r²SCAN predicts that Ga5AlP3As3 in P3m1 has a ΔE_f of -0.52 eV atom⁻¹.